When a Zn atom (neighbours O at 1.91, 1.95 and 2.00 Å; nearest metal Zn at 2.77 Å; 1.84 Å from the defect) at an O vacancy (charge +1; the missing O was bonded to 4 Zn; nearest metals Zn at 1.8 Å, Zn at 2.0 Å, Zn at 2.1 Å, Ga at 2.9 Å and Zn at 3.0 Å) in amorphous oxide of Ga and Zn in the atomic ratio 1:2 is calculated with HSE06 on r2SCAN geometries (remark: not checked against measurements; a learned potential made the glass; the isotropic part lacks core polarization; this form is never the stable one in HSE06), the isotropic value of the ⁶⁷Zn hyperfine A tensor is 143 MHz, the principal value of A(⁶⁷Zn) with the smallest magnitude is 133 MHz, the intermediate-magnitude principal value of the ⁶⁷Zn hyperfine tensor is 136 MHz and the ⁶⁷Zn hyperfine tensor eigenvalue of greatest magnitude is 160 MHz. We ran HSE06 on r2SCAN geometries on a Zn atom (neighbours O at 1.90, 1.95, 2.03 and 2.14 Å; H at 2.02 Å; nearest metal Zn at 2.83 Å; 2.02 Å from the defect) at interstitial H (charge 0; as H on metal; nearest metals Zn at 1.7 Å, Zn at 2.0 Å, Zn at 2.0 Å, Zn at 2.7 Å and Zn at 3.1 Å) in amorphous oxide of In and Zn in the atomic ratio 1:3 (remark: a learned potential made the glass; the structure isn't a minimum in HSE06; the isotropic part lacks core polarization; this form is never the stable one in HSE06) and found that its isotropic value of the ⁶⁷Zn hyperfine A tensor is -22.9 MHz, its principal value of A(⁶⁷Zn) with the smallest magnitude is -20.3 MHz, its intermediate-magnitude principal value of the ⁶⁷Zn hyperfine tensor is -22.4 MHz and its ⁶⁷Zn hyperfine tensor eigenvalue of greatest magnitude is -25.9 MHz. We ran LAK on r2SCAN geometries on a Zn atom (neighbours O at 1.83, 1.85 and 1.97 Å; nearest metal Zn at 2.66 Å; 2.31 Å from the defect) at an O vacancy (charge +1; the missing O was bonded to 1 In and 3 Zn; nearest metals In at 2.2 Å, Zn at 2.2 Å, Zn at 2.3 Å, Zn at 2.5 Å and Zn at 3.7 Å) in amorphous phase of In-Ga-Zn-O with 2:1:2 cation stoichiometry (remark: not checked against measurements; a learned potential made the glass; it may ionize in a larger cell; the isotropic part lacks core polarization; this form is never the stable one in HSE06) and found that its isotropic value of the ⁶⁷Zn hyperfine A tensor is -0.1 MHz, its principal value of A(⁶⁷Zn) with the smallest magnitude is -0.2 MHz, its intermediate-magnitude principal value of the ⁶⁷Zn hyperfine tensor is -2.1 MHz and its ⁶⁷Zn hyperfine tensor eigenvalue of greatest magnitude is 2.1 MHz. When a Zn atom (neighbours O at 1.88, 1.93 and 1.95 Å; H at 1.74 Å; nearest metal Zn at 2.92 Å; 1.74 Å from the defect) at interstitial H (charge 0; as H on metal; nearest metals Zn at 1.7 Å, Zn at 1.7 Å, Zn at 2.4 Å, Zn at 2.5 Å and Zn at 2.9 Å) in amorphous oxide of In and Zn in the atomic ratio 1:5 is calculated with LAK on r2SCAN geometries (remark: a learned potential made the glass; the structure isn't a minimum in HSE06; the isotropic part lacks core polarization; this form is never the stable one in HSE06), the isotropic value of the ⁶⁷Zn hyperfine A tensor is -35.2 MHz, the principal value of A(⁶⁷Zn) with the smallest magnitude is -19.1 MHz, the intermediate-magnitude principal value of the ⁶⁷Zn hyperfine tensor is -39.7 MHz and the ⁶⁷Zn hyperfine tensor eigenvalue of greatest magnitude is -46.9 MHz.